DFT results

Calculations on a substitutional indium impurity at the magnesium site in CaMgCu (space group No. 14) (substitution level 1/8) with r2SCAN+SOC (remark: doubtful: it includes the strain energy of another functional's geometry) yield a substitution energy of -0.81 eV.